When the initial uptake of HfCl4 after the inhibitor trimethoxy(propyl)silane (100 Pa; a layer with a one-molecule gap in each cell wherever it stays) on TiN(111) having a complete layer of O at the next N positions with H on one O in three, as against amorphous SiO2 with 4.1 OH/nm² (precursor partial pressure 10 Pa) is calculated with transition-state theory on r2SCAN+rVV10 (no better than guessing on published processes) (remark: this method missed its lab check on sticking probabilities; first steps on ideal surfaces, not a film's selectivity; one patch of a glass that a learned potential made; the slab has a lower form; this approach missed its lab check on selectivity), the log10(rate on oxidised TiN / rate on SiO2) at 150 °C is 0.0, the log10(rate on oxidised TiN / rate on SiO2) at 250 °C is 0.0 and the log10(rate on oxidised TiN / rate on SiO2) at 350 °C is 0.0.